Computed values

r²SCAN+rVV10 shifted to the HSE06 gap predicts that AuSe2Br6 (P-1, no. 2) has a direct absorption coefficient at 589 nm of 6.2 per μm. r²SCAN+rVV10 gives Y2BaO2 (I4/mmm, no. 139) a magnetic moment of 0.00 μ_B/atom. r2SCAN gives Co2S3 (R-3) a Curie temperature of 99 K, a Weiss temperature of 39 K and a magnon bandwidth of 301 meV. r²SCAN + SOC predicts that LiP (P21/c, no. 14) (remark: The undoped crystal's own electrons and holes change the coefficient by 10 μV/K or more up to 10¹⁸ per cm³ at 900 K, and the second set's often at heavier doping and lower temperature too. Those values hang on the gap, and on giving electrons and holes the same relaxation time. r2SCAN usually makes a gap too narrow. HSE06 gives these bands a gap of 1.49 eV) has a Seebeck coefficient S of the undoped material at 900 K of 81 μV K⁻¹. r²SCAN with HSE06 band edges predicts that Mg_In in W2InCuO8 (C2/c, no. 15) has an Ec − ε(0/-) of 1.59 eV. r2SCAN predicts that the 193Ir Mössbauer parameters of Ga3Zn3Pd2Ir (P-62m, no. 189) has a quadrupole splitting ΔEQ of Ir of 1.55 mm/s, a principal EFG component Vzz at the Ir site of 10.1 ×10²¹ V/m² and an EFG asymmetry (Ir) of 0.00. r2SCAN predicts that IrScSb (Pnma, no. 62) has a principal EFG component Vzz at the Ir site of 10.2 ×10²¹ V/m² and an EFG asymmetry (Ir) of 0.11. r2SCAN gives Ag2GeSeS2 (Cmc21, no. 36) an upper bound on the ideal switching field of 34.5 MV/cm.